Q: What does RPBE on r²SCAN geometries give for Nb at an Ru site in a-Ru₄₆W₂₈N₂₆ (mean over sites) (remark: not checked against measurements; a learned potential made the glass; only 2 sites gave a value; sites were chosen for an easy hop of the host's atom)?
A: The vacancy exchange barrier with a neighboring Ru vacancy is 0.59 eV.

Q: What does HSE06 on r²SCAN geometries give for an H atom (neighbours Ga at 1.63 Å (which has 4 O), In at 2.03 Å (4 O); nearest O at 2.55 and 2.55 Å) at an O vacancy holding one H (charge 0; as H on metal; the missing O was bonded to 1 In and 2 Ga; nearest metals Ga at 1.8 Å, In at 2.2 Å, Ga at 2.3 Å, Ga at 3.3 Å and Ga at 3.7 Å) in a-In-Ga-O (cation ratio In:Ga = 1:2) (remark: not checked against measurements; a learned potential made the glass; this form is never the stable one in HSE06)?
A: The ¹H a_iso is 16.8 MHz, the weakest principal hyperfine coupling to the hydrogen-1 nucleus is 14.1 MHz, the ¹H A-tensor principal value (middle by absolute value) is 15.2 MHz and the strongest principal hyperfine coupling to the hydrogen-1 nucleus is 21.1 MHz.

Q: What does binary-encounter-Bethe (BEB) theory on G0W0 levels//ωB97X-D3(BJ) give for gaseous BH2(NiPr2) (name: (diisopropylamino)borane) (remark: this method missed its lab check)?
A: The total electron-impact ionization cross section at the peak is 22.3 Å².

Q: What does r²SCAN on HSE06 geometries give for the C–Y complex (C_O–Y_Zr) in monoclinic ZrO₂ (charge +2, spin 1/2, on the O site with 3 Zr at a mean 2.09 Å, about C1 symmetry, nucleus: O with 4 Zr at 2.13 to 2.32 Å, 2.59 Å from the atom with the most spin) (remark: in a test radical the isotropic part was over 25% off the all-electron value)?
A: The isotropic ¹⁷O HFCC is -9.49 MHz and the electron–nuclear dipolar coupling constant T for ¹⁷O (A∥ = A_iso + 2T) is -2.41 MHz.

Task: estimate the HSE06 hybrid DFT result for a F substitutional on O (F_O) in bromellite (BeO) (net spin 0 μB at charge +1 and 1 μB at charge 0) (remark: one charge is never the lowest (negative U); such values missed their lab check).
Answer: E_rel (q = +1, from the q = 0 geometry) 2.66 eV, Huang–Rhys factor on the q = +1 potential energy surface, starting from the q = 0 structure 45, effective phonon frequency ħΩ for charge state +1 in the +1/0 configuration coordinate diagram 54 meV, effective phonon frequency ħΩ for charge state 0 in the +1/0 configuration coordinate diagram 53 meV and 0 K emission peak width (FWHM) for capture of a VBM hole by the 0 charge state 0.94 eV

Task: estimate the PBEsol at r²SCAN's lattice result for the B–Sc complex (B_Al–Sc_Al) in wurtzite AlN in P6₃mc, no. 186 (charge 0, C1 symmetry).
Answer: average distance between the defect B atom and 3 neighboring N atoms 1.644 Å

Task: estimate the HSE06 hybrid DFT result for the Si₂N dangling-bond center near the Si(001)–Si₃N₄ interface after F addition (0.4 Å into the amorphous Si3N4 from interface 1) (remark: one site in one model; the defect moves or rebonds away from this site; the site was built around H, so may be tight; a lower structure may be missing; its depth differs with its charge; not checked against measurements).
Answer: ΔE_rxn for passivation (ref. molecular F₂, EF at Si midgap, neg. = exothermic) 0.15 eV and ΔE_pass (from HF, 1/2 H₂ released, EF at Si midgap, negative if exothermic) 3.05 eV

Q: What does r2SCAN meta-GGA give for a Ge dangling bond back-bonded to three Si atoms near the SiO₂/relaxed Si₀.₇₅Ge₀.₂₅(001) interface (0.5 Å into the Si0.75Ge0.25 from interface 2, total charge 0, reaction: Ge• + HF → Ge-F + H) (remark: one path at one site in one model; the released atom ends up bonded, not free; the products have a lower arrangement; not checked against measurements)?
A: The final-state energy relative to the isolated neutral dangling bond and gas-phase HF is -0.18 eV.

Q: What does r2SCAN meta-GGA give for K diffusing by the vacancy mechanism in AlNi in Pm3̄m, no. 221 (on Al's site, paired with a vacancy of Al)?
A: The net Bader charge of the K atom in the transition state is 0.50 e, the μ(K) at the transition state is 0 μB, the V_rel (saddle point) is 14.5 Å3, the shortest K–Ni separation in the transition-state geometry is 2.55 Å and the shortest K–Al separation in the transition-state geometry is 2.91 Å.

Q: What does PBEsol ΔSCF on r²SCAN+rVV10 geometries give for an F atom (in F5W; bonded to W; accepting 2 H bonds from O; one of 4 alike) of the adsorbed product of the step O-H* + WF6 → O-WF5* + HF on a-Al₂O₃ functionalized with OH at 7.2 groups/nm² (coverage 0.90 per nm²) (remark: its lab check passed, but had no case like this; one small patch, and a learned potential made the glass; the surface is metastable, as it has a lower form; the product may have lower forms)?
A: The BE(F 1s) relative to E_vac of the surface prior to adsorption (single-line experimental calibration) is 690.92 eV.

Task: estimate the r2SCAN meta-GGA result for the Ca–Hf complex (Ca_La–Hf_Al) in rhombohedral AlLaO₃ (charge 0, atom: O with 1 Al at 1.84 Å, 1 Hf at 2.00 Å, 1 Ca at 2.49 Å and 3 La at 2.75 to 3.07 Å, 2.0 Å from the defect).
Answer: ground-state partial charge on oxygen from Bader analysis -1.46 e and Bader charge difference Δq of O (defective minus pristine crystal) 0.09 e

Q: What does r²SCAN ΔSCF on r²SCAN+rVV10 geometries give for a C atom (in C11H19O2Ti; bonded to 3 H and C; 2.1 Å above the adsorbate-free surface's top heavy atom; one of 2 alike) of the adsorbed product of the step O-Ti(C5Me5)(OMe)2* + H2O → O-Ti(C5Me5)(OH)(OMe)* + MeOH (earlier: Ti(C5Me5)(OMe)3 binds at O-H and loses OMe as MeOH) on hydroxyl-covered anatase TiO₂(001) with a terminal OH density of 4.7 × 10¹⁴ cm⁻² (coverage 0.78 per nm²) (remark: not checked against measurements; the real surface's full reconstruction is left out; the product may have lower forms)?
A: The core-level C 1s binding-energy shift (relative to C bonded to 3 H and C in gaseous Ti(C5Me5)(OMe)3) is 0.18 eV, the initial-state part of the C 1s shift (relative to C bonded to 3 H and C in gaseous Ti(C5Me5)(OMe)3) is 1.14 eV and the final-state (screening) part of the C 1s shift (relative to C bonded to 3 H and C in gaseous Ti(C5Me5)(OMe)3) is -0.96 eV.